[r2SCAN] Hf1 Mo1 Ta2 [Immm, orthorhombic]: interband ε2 (0.5 eV) = 72, interband ε2 (0.75 eV) = 36, interband ε2 (1 eV) = 25, interband ε2 (1.25 eV) = 25, interband ε2 (1.5 eV) = 21, interband ε2 (2 eV) = 18
[r2SCAN] Al1 C2 Hf4 [Cmcm, orthorhombic]: interband ε2 (3 eV) = 13, interband ε2 (5 eV) = 8.2
[r2SCAN] Ru2AuAl3 [Cmmm]: interband ε2 (3 eV) = 11, interband ε2 (5 eV) = 7.4
[r2SCAN] Sr4Au3Bi [I4/mmm]: interband ε2 (3 eV) = 5.5, interband ε2 (5 eV) = 4.8
[r2SCAN] As2 Bi1 Pd4 Sr1 [P4/mmm, tetragonal]: interband ε2 (0.5 eV) = 52, interband ε2 (0.75 eV) = 28, interband ε2 (1 eV) = 23, interband ε2 (1.25 eV) = 16, interband ε2 (1.5 eV) = 13, interband ε2 (2 eV) = 10
[r2SCAN] Ag1 Al1 Y1 Zn1 [F-43m, cubic]: interband ε2 (3 eV) = 14, interband ε2 (5 eV) = 6.5
[r2SCAN] Ag7 Ga3 Zn2 [P2/m, monoclinic]: interband ε2 (3 eV) = 7.2, interband ε2 (5 eV) = 3.5
[r2SCAN] Al4 Ru1 Sr1 [Pmma, orthorhombic]: interband ε2 (3 eV) = 14, interband ε2 (5 eV) = 8.9